Computed values

When the etch step (*O)3Si(CH3) + H(g) → (*O)3Si(CH2•) + H2(g) (H• taking H) on α-cristobalite SiO2(101) with 4.9 single silanols per nm² (1.63 nm² cell) is calculated with r2SCAN+rVV10, the HOMO level of the slab before the etch step (E_vac = 0) is -7.98 eV, the vacuum-referenced lowest unoccupied eigenvalue of the slab prior to the step is -1.35 eV and the dipole change Δμ per cell along the outward surface normal (TS minus starting surface) is -0.03 e Å.

We ran r2SCAN-D4//PBE0-D3(BJ) on the gas-phase reaction Sb(iBu)3 → Sb(iBu)2 + iBu and found that its bond dissociation enthalpy at 298 K is 214.4 kJ/mol.

We ran DD-PBE0 on HSE06 geometries on the Sc_In defect in bixbyite In2O3 [Ia-3] (charge +1, spin 1/2, on the In site with 6 O at a mean 2.19 Å, about C1 symmetry, nucleus: O with 3 In at 2.10 to 2.28 Å and 1 Sc at 2.17 Å, 2.67 Å from the atom with the most spin) and found that its ¹⁷O isotropic hyperfine coupling constant is -9.52 MHz, its ¹⁷O anisotropic hfi parameter (A∥ − a)/2 is -20.7 MHz, its nuclear quadrupole coupling constant of ¹⁷O is -3.85 MHz and its integrated spin magnetization in the atom's Voronoi volume is 0.120 electrons.

When an O atom (bonded to 1 Ga and 2 Zn; 3.55 Å from the defect) at interstitial H (charge -1; as a hydroxyl; nearest metals Zn at 2.4 Å, In at 2.5 Å, In at 2.5 Å, In at 2.6 Å and Ga at 2.9 Å) in underdense amorphous InGaZnO4 of density 5.53 g/cm³ is calculated with r2SCAN (remark: such values missed their lab check; a learned potential made the glass; it may ionize in a larger cell; metals trap two of the electrons, and in HSE06 such forms are almost never as stable as charge +1), the ¹⁷O quadrupole coupling constant (C_Q) is 5.46 MHz and the electric field gradient asymmetry parameter is 0.17.

When F_i defect in amorphous In-Ga-Zn oxide, cation ratio In:Ga:Zn = 1:2:1 (at a site where it rests at charge -1 as a fluoride ion, with F bonded to Ga at 1.97 Å, Zn at 2.11 Å, In at 2.45 Å, Fermi level at the conduction band minimum, against ½F2) is calculated with HSE06 (relaxed in HSE06) (remark: a learned potential made the glass; not checked against measurements; one site in one model), the energy of formation for charge state -1 is -2.96 eV.

When C2 adsorbed on Ni(111) is calculated with rev-vdW-DF2 (remark: this method missed its lab check), the formation energy ΔEf with respect to gaseous CH4 and H2 is 3.58 eV.

When a Ga atom (with a share of the trapped electrons; neighbours O at 1.82, 1.89 and 2.00 Å; nearest metal Zn at 2.39 Å; 3.39 Å from the defect) at interstitial H (charge -1; as a hydroxyl; nearest metals Ga at 2.4 Å, Zn at 2.5 Å, Zn at 2.5 Å, Zn at 2.6 Å and Zn at 3.0 Å) in amorphous Ga-Zn oxide (Ga:Zn = 1:5) is calculated with LAK on r2SCAN geometries (remark: such values missed their lab check; a learned potential made the glass; it may ionize in a larger cell; metals trap two of the electrons, and in HSE06 such forms are almost never as stable as charge +1; includes a lasting rearrangement of the glass; the sign means little, as η is near 1), the ⁷¹Ga C_Q is 27.0 MHz and the electric field gradient asymmetry parameter is 0.90.

When the homogeneous gas-phase silylation step SnCl4 + SiHCl3 → Sn(SiCl3)Cl3 + HCl is calculated with transition-state theory with Eckart tunneling on CCSD(T)//ωB97X-D3(BJ) (remark: not checked against measurements; its basis overbinds saddles with such heavy atoms, so the barrier is probably too low), the log10 k_HPL at 100 °C (k in cm³/molecule/s) is -46.0, the log10 k_HPL at 200 °C (k in cm³/molecule/s) is -39.4, the log10 k_HPL at 300 °C (k in cm³/molecule/s) is -35.0 and the log10 k_HPL at 400 °C (k in cm³/molecule/s) is -32.0.